DFT results

## 2H-molybdenum ditelluride [#194], Co$_{\mathrm{Mo}}$
r2SCAN+rVV10 with HSE06 band edges results
remark: less sure for a partly filled d or f shell; this method missed its lab check
ε(+/0) − E$_v$: 0.36 eV
E$_c$ − ε(+/0): 0.83 eV
ε(0/-) − E$_v$: 0.81 eV
E$_c$ − ε(0/-): 0.38 eV

## ordered Ga$_{0.75}$Al$_{0.25}$P [#215], Ti$_{\mathrm{i}}$, alloy with an ordered atomic arrangement
HSE06 results
remark: a lower state may be missing; less sure for a partly filled d or f shell; a charge may not be stable; this method missed its lab check
ε(3+/2+) − E$_v$: 0.15 eV
E$_c$ − ε(3+/2+): 2.13 eV

## tetragonal SrTiO3 [I4/mcm], Ni on Ti's site, net spin 0 μB at charge 0 and 1 μB at charge -1
HSE06 results
remark: one charge is never the lowest (negative U); depends on the cell's size; may include a distortion of the host itself
ε(0/-) − E$_v$: 0.89 eV
E$_c$ − ε(0/-): 2.47 eV

## wurtzite ZnO [P63mc], Ag on Zn's site next to Na on Zn's site, in its lowest form at each charge
HSE06 results
remark: the pair may not be bound; not checked against measurements
ε(-/2-) − E$_v$: 1.87 eV
pressure coefficient of the (-1/-2) transition level relative to the valence band maximum: 9 meV/GPa
d(E$_C$ − E$_T$)/dp, -1/-2 level: 7 meV/GPa

## oxygen adatom on a single layer of SnO in vacuum, with no substrate
rev-vdW-DF2 results
remark: at one charge the adatom has sunk in, nearly as a split interstitial; such values missed their lab check
ε(0/2-) − E$_v$: 2.07 eV
E$_c$ − ε(0/2-): 0.98 eV
defect level ε(0/-2) with respect to the vacuum level: -3.51 eV

## boron nitride (BN) [#216], Au$_{\mathrm{B}}$
DD-RSH-CAM results
remark: spin-orbit coupling matters here, and is left out; less sure for a partly filled d or f shell; a charge may not be stable
ε(2+/+) − E$_v$: 0.14 eV
E$_c$ − ε(2+/+): 6.40 eV

## ordered In0.25Al0.75As [P-43m, cubic], Bi-on-Al substitution, an ordered alloy
r2SCAN with HSE06 band edges results
remark: spin-orbit coupling matters here, and is left out
ε(2+/+) − E$_v$: 0.37 eV
E$_c$ − ε(2+/+): 1.78 eV
ε(+/0) − E$_v$: 0.92 eV
E$_c$ − ε(+/0): 1.23 eV

## monoclinic zirconia, Mg$_{\mathrm{Zr}}$-Y$_{\mathrm{Zr}}$, ground-state configuration in each charge state
HSE06 results
remark: the pair may not be bound; its two charges lie on unlike sites or axes; not checked against measurements
ε(-/3-) − E$_v$: 1.63 eV
pressure coefficient of the (-1/-3) transition level relative to the valence band maximum: 9 meV/GPa
d(E$_C$ − E$_T$)/dp, -1/-3 level: -13 meV/GPa

## α-quartz SiO2 [P3221], P on Si's site next to P on Si's site, net spin 1 μB at charge -1 and 0 μB at charge -2, in a metastable form at charge -2
HISS results
remark: one charge is never the lowest (negative U); it has rearranged away from the named sites; this method missed its lab check
ε(-/2-) − E$_v$: 7.23 eV
E$_c$ − ε(-/2-): 1.74 eV

## Ta on Mo's site beside O on S's site in free-standing monolayer 2H-MoS$_2$
dielectric-dependent range-separated hybrid r2SCAN results
remark: a charge is only barely stable; such values missed their lab check
ε(+/0) − E$_v$: 0.12 eV
E$_c$ − ε(+/0): 2.64 eV
defect level ε(+1/0) with respect to the vacuum level: -6.54 eV

## interstitial Mo in amorphous ZrO$_2$, ground-state site in each structural model, averaged over models
r2SCAN results
remark: not checked against measurements; a learned potential made the glass
ε(6+/5+) − E$_v$: 1.17 eV
ε(5+/4+) − E$_v$: 1.64 eV
ε(4+/3+) − E$_v$: 2.31 eV

## 4H-SiC [P63mc], As on Si's site next to S on C's site, in its lowest form at each charge
HSE06 results
remark: the pair may not be bound; not checked against measurements
ε(2+/+) − E$_v$: 1.42 eV
pressure coefficient of the (+2/+1) transition level relative to the valence band maximum: 8 meV/GPa
d(E$_C$ − E$_T$)/dp, +2/+1 level: -5 meV/GPa